DFT results

Crystal & Symmetry & System & Method & Remark & Result \\
\hline
Mn2HfAs2 & I4/mmm & -0.5% biaxial strain in the (110) plane & DFT-r2SCAN & - & lattice parameter a 3.994 Å; c 9.208 Å; calculated density 9.907 g/cm³; ⟨d_NN⟩ 2.426 Å; shortest Hf–neighbor distance in the first coordination shell 3.048 Å; longest Hf–neighbour distance in the first coordination sphere 3.383 Å \\
Al3P2As & P3m1 & - & DFT (LDA) & - & orientationally averaged effective hole mass (harmonic average) 0.310 mₑ; G_H 45.14 GPa; isotropic Young's modulus in the Voigt–Reuss–Hill (VRH) scheme 115.1 GPa; C11 154.3 GPa; C12 55.48 GPa \\
TiPt2Al & P4/mmm & -3% biaxial strain in the (001) plane & PET-MAD-S 1.6 (machine-learned potential) & without LO-TO splitting & maximum zone-center phonon frequency (no LO-TO splitting) 349 cm⁻¹ \\
Zn3Be2Te5 & R3m & - & DFT-r2SCAN & - & enthalpy of formation -0.50 eV per atom \\